Calculated properties

Calculations on a neutral Ru vacancy in Mo2RuNiSi2 (R3m) (24-atom cell) with r²SCAN yield an average outward displacement of the defect's nearest neighbors of -0.259 angstrom and a maximum host-atom displacement of 1.124 angstrom.
Calculations on the neutral point defect V_Y in MgLa2YCo (P4/mmm, no. 123) (cell size N_atoms = 30) with r²SCAN yield an average outward displacement of the defect's nearest neighbors of 0.044 angstrom and a maximum host-atom displacement of 0.333 angstrom.
With r²SCAN, we obtain for the neutral point defect V_Na in Na2BaSiSe4 (I-42m, no. 121) (cell size N_atoms = 32) an average outward displacement of the defect's nearest neighbors of -0.085 angstrom and a maximum host-atom displacement of 1.869 angstrom.
With r²SCAN, we obtain for the neutral point defect Ba_Pt (6-fold site) in Ba3Pt7Sn2 (C2/m, no. 12) (cell size N_atoms = 36) an average outward displacement of the defect's nearest neighbors of 0.144 angstrom and a maximum host-atom displacement of 0.174 angstrom.
Calculations on the neutral point defect Au_Ga in AuAg4Ga (Amm2, no. 38) (cell size N_atoms = 36) with r²SCAN yield an average outward displacement of the defect's nearest neighbors of 0.012 angstrom and a maximum host-atom displacement of 0.114 angstrom.
Calculations on the neutral point defect V_Li in Na2LiRhH6 (Fm-3m, no. 225) (cell size N_atoms = 40) with r²SCAN yield an average outward displacement of the defect's nearest neighbors of -0.001 angstrom and a maximum host-atom displacement of 0.048 angstrom.
With r²SCAN, we obtain for the neutral point defect V_Ga (3-fold site) in La2Cu3Ga6 (P31m, no. 157) (cell size N_atoms = 33) an average outward displacement of the defect's nearest neighbors of 0.164 angstrom and a maximum host-atom displacement of 0.248 angstrom.
Calculations on the neutral point defect Sn_In in Zr2InSn (P4/mmm, no. 123) (cell size N_atoms = 32) with r²SCAN yield an average outward displacement of the defect's nearest neighbors of 0.007 angstrom and a maximum host-atom displacement of 0.039 angstrom.